Simulation summary

* ZnCdLi₂P₂ in R3m: DFT-r2SCAN density ρ 4.09 g/cm^3, energy relative to competing phases 17 meV per atom, E_coh 2.68 eV per atom
* GeV₃O₉ in Cc: r2SCAN+U atomic volume 14.6 Å³ per atom
* chalcopyrite cadmium tin phosphide in I-42d, elements: metals: DFT-HSE06 ΔE for the lowest-energy site swap of two unlike atoms 1.01 eV
* (100)-oriented ZnLa₂O₄ surface in Cmce: r2SCAN+rVV10 IP 4.85 eV